Simulation summary

HSE06 on r²SCAN geometries gives an In atom (neighbours O at 2.07, 2.08, 2.11, 2.12 and 2.22 Å; nearest metal Zn at 3.12 Å; 2.6 Å from the defect) at interstitial H (charge 0; as H on metal; nearest metals In at 2.3 Å, In at 2.5 Å, In at 2.6 Å, Ga at 2.7 Å and In at 2.8 Å) in a-InGaZnO₄ at a low density of 4.75 g/cm³ (remark: a learned potential made the glass; the structure isn't a minimum in HSE06; this form is never the stable one in HSE06) a net s spin on the atom (in its PAW sphere) of -0.004 electrons, a net p spin on the atom (in its PAW sphere) of -0.004 electrons and a net d spin on the atom (in its PAW sphere) of 0.000 electrons.